Formula  Case  Functional  Remark  Result
CH₃C(CH)C(CH₃)CHO/Ru(10-15) adsorption system  -  rev-vdW-DF2  this method missed its lab check  E_f [CH₄(g)/H₂O(g)/H₂(g) reference] 3.87 eV
cyclo-C(CH₂CH₃)(O)CCHCHCHCH adsorbed on Mo(321)  -  RPBE//rev-vdW-DF2  the same calculation in rev-vdW-DF2 missed its lab check  E_f [CH₄(g)/H₂O(g)/H₂(g) reference] 8.47 eV
Al(CH3)2Cp adsorbed on Al/Ni-terminated NiAl(110)  -  r2SCAN+rVV10//rev-vdW-DF2  the same calculation in rev-vdW-DF2 missed its lab check  formation energy (against Al(CH3)2Cp(g)) -1.64 eV; formation energy with Al(s), CH₄(g) and H₂(g) as reference states 6.25 eV
interstitial F in amorphous In-Ga-Zn oxide (In:Ga:Zn = 2:1:1)  mean over sites, Fermi level at the conduction band minimum, against ½F2  HISS  a learned potential made the glass; not checked against measurements  ΔEf (charge -1) -3.57 eV
PF₂ on β-Mo₂N(001) with both Mo and N atoms in the terminating layer  -  optB88-vdW//rev-vdW-DF2  the same calculation in rev-vdW-DF2 missed its lab check; some starts fell apart, so it may be short-lived  E_f [HF(g)/PH₃(g)/H₂(g) reference] -2.56 eV
atomic H adsorbed on Si-terminated Mo3Si(110) precovered with 7.4 Br per nm²  1.35 nm² cell  rev-vdW-DF2  this method missed its lab check on clean surfaces  ΔE_form, H₂(g) reference -0.15 eV; E_ads − E_ads(clean surface), positive if weaker -0.06 eV
CH2 adsorbed on Al-terminated θ-CuAl2(001)  -  r2SCAN+rVV10//rev-vdW-DF2  the same calculation in rev-vdW-DF2 missed its lab check  energy of formation from CH₄(g) and H₂(g) 0.16 eV
single W vacancy in amorphous Ni₅₅W₄₅  averaged over sites  PBEsol on r2SCAN geometries  not checked against measurements; a learned potential made the glass; only 1 site gave a value; sites were chosen for an easy hop of the host's atom  vacancy formation energy relative to bulk W 1.93 eV